r2SCAN meta-GGA run on YFe2BSi (I4mm) finished: electronic DOS in a window of about ±0.4 eV centered on the Fermi energy = 0.493 states/eV per atom, spin polarisation in the vicinity of the Fermi level = 15.95 %, maximum local spin moment = 2.168 μB
HISS run on Ti-Mo compound TiMo (Pmmn, orthorhombic), neutral Ti_Mo (8-fold site), 32-atom simulation cell finished: electronic DOS in a window of about ±0.4 eV centered on the Fermi energy = 0.669 states/eV per atom
vdW-DF2 run on La2ScPdO6 (C2/m), neutral H interstitial, 30-atom cell (remark: doubtful: the average over energy may be far from the value at the Fermi level itself, and can even change the other way) finished: electronic DOS in a window of about ±0.4 eV centered on the Fermi energy = 0.170 states/eV per atom
r2SCAN meta-GGA run on Ta2NbMoB4 (Amm2) finished: electronic DOS in a window of about ±0.4 eV centered on the Fermi energy = 0.301 states/eV per atom
BEEF-vdW run on Zr-Co-Ni compound Zr3Co8Ni (Cm, monoclinic), neutral Vac_Co (site 2 of 4), 36-atom simulation cell finished: electronic DOS in a window of about ±0.4 eV centered on the Fermi energy = 1.288 states/eV per atom, spin polarisation in the vicinity of the Fermi level = -50.03 %, total magnetic moment per cell = 22.01 μB, maximum local spin moment = 1.333 μB
HSE06 hybrid DFT run on Ag-Zn-Ga compound AgZnGa (I4mm, tetragonal), Al_Zn, substitution level 1/9 finished: electronic DOS in a window of about ±0.4 eV centered on the Fermi energy = 0.213 states/eV per atom
HSE06 hybrid DFT run on palladium sulfide Pd5S (P-1, triclinic) finished: electronic DOS in a window of about ±0.4 eV centered on the Fermi energy = 0.480 states/eV per atom
r²SCAN+SOC run on titanium tantalum boride TiTa2B4 (Immm, orthorhombic), W_Ta, substitution level 1/10 finished: electronic DOS in a window of about ±0.4 eV centered on the Fermi energy = 0.206 states/eV per atom